crystal; symmetry; case; theory; remark; result
O₂Rb (010) surface; C2/c; 6.8 Å thick film; HSE; doubtful: it includes the strain energy of another functional's geometry; surface energy 0.12 J/m²
HgS₃Se₃Zn₅; Pm; neutral mercury antisite on the sulfur site (next to 4 Zn), 24 atoms/cell; r²SCAN; -; "mean outward shift of the defect site's first shell of neighbours 0.206 Å; largest shift of a host atom 0.307 Å"
Al₂C₄Ta₃Zr₃; P3m1; germanium incorporated on the aluminum sublattice (next to 6 Al, 3 Ta and 3 Zr), substitution level 1/6; HSE; -; density of states within about 0.4 eV of the Fermi level 0.258 states/eV per atom
Pb₂SSe₂Sn (112̄0) surface; P3̄m1; 8.5 Å thick film; SG4; -; computed band gap 0.85 eV
Cl₆LiRbTe (112̄0) surface; P312; 6.6 Å thick film; r²SCAN; -; computed smallest direct gap 1.812 eV
Ge₂PtS₂Te₂; -; sheet; HISS; -; "computed widest gap near the Fermi level 1.721 eV; computed gap between filled and empty levels 1.721 eV"
AgCr₂S₄ (001) surface; C2/m; 15.8 Å thick film; HSE; -; net magnetic moment 0.71 μB per atom
ordered InP₀.₇₅Sb₀.₂₅; P1; neutral vacant indium site (site 1 of 4), pure-element reservoirs, 32-atom supercell; DFT-LDA; doubtful: it includes the strain energy of another functional's geometry; formation energy 2.57 eV
Rh3Ga2S2; R-3m; -; r²SCAN; -; "density of states within about 0.4 eV of the Fermi level 0.388 states/eV per atom; shear modulus (Hill average) 61.94 GPa; Young's modulus (Hill average) 159.3 GPa; elastic constant C11 226.5 GPa; elastic constant C12 81.93 GPa; elastic constant C13 78.63 GPa"
AgAuSb (110) surface; F4̄3m; 18.2 Å thick film; optB88-vdW; -; density of states within about 0.2 eV of the Fermi level 0.395 states/eV per atom
Y2Ge3; Immm; -; GGA-PBEsol; without LO-TO splitting; highest zone-center phonon frequency 240 cm⁻¹
CoHfInNi; F4̄3m; palladium incorporated on the nickel sublattice, substitution level 1/8; MACE-MPA-0 (machine-learned potential); -; substitution energy -0.32 eV
BaPt₂Zn₂; I4/mmm; neutral hydrogen interstitial, pure-element reservoirs, 25-atom supercell; GGA-PBEsol; -; formation energy -0.25 eV
NbRu₅Ti₄; P4/mmm; -; HSE; -; computed band gap 0.00 eV
Ba₂Nb₂O₇ (110) surface; C2/m; 12.4 Å thick film; HISS+SOC; -; electron affinity 1.50 eV
HfTi2Se; Cmcm; -; r2SCAN+SOC; -; density of states within about 0.2 eV of the Fermi level 0.632 states/eV per atom